Simulation summary

| compound | symmetry | case | functional | result |
|---|---|---|---|---|
| C2SiTa(11-20) surface | R3m, no. 160 | 6.4 Å film | DFT (PBEsol) | mean distance to the nearest neighbour 1.888 Å; distance between the film's outermost nuclei 4.875 Å; shortest distance between two atoms 1.799 Å |
| ordered Sn0.5Ge0.5S2 | P2/m, no. 10 | 2D sheet, 2 layers | DFT-LDA | computed band gap 0.70 eV |